{"compound": "Cu2ZnGeS4", "space_group": "Ama2", "method": "r2SCAN meta-GGA", "density of states within about 0.4 eV of the Fermi level [states/eV per atom]": 0.315}
{"compound": "hexagonal Au₅La", "space_group": "P6/mmm", "method": "r2SCAN meta-GGA", "volume [Å³ per atom]": 21.1}
{"compound": "NaCl-type CdTe", "system": "uniaxial [001] strain of -0.8%", "method": "r2SCAN meta-GGA", "density of states within about 0.2 eV of the Fermi level [states/eV per atom]": 0.409, "mean Fermi velocity [10⁵ m/s]": 5.090, "energy relative to the unstrained cell [meV/atom]": 0.543, "uniaxial stress, positive in tension [GPa]": -0.652}
{"compound": "tetragonal AsKMn", "space_group": "P4/nmm", "system": "at the lattice parameters of BaMnAs", "method": "r2SCAN+D3(BJ)", "theoretical band gap [eV]": 0.00}